K2SrSnCl6 (space group R3), Na substituting for K (site 2 of 2), 1 in 6 by GGA-PBEsol → substitution energy E_sub 0.46 eV
tetragonal Pd3Te4 (space group I41/amd, No. 141), Cu at the Pd position (4-fold site), 1 in 12 by r²SCAN+rVV10 → substitution energy E_sub 0.55 eV
trigonal ordered HfSe1.8Te0.2 (space group P3m1, No. 156), Cl at the Se position (site 1 of 9), 1 in 27 by r²SCAN+D3(BJ) → substitution energy E_sub -0.33 eV
monoclinic Pt3Mo7W2 (space group Pm, No. 6), Zr at the W position (site 2 of 2), 1 in 4 by HSE → substitution energy E_sub -0.67 eV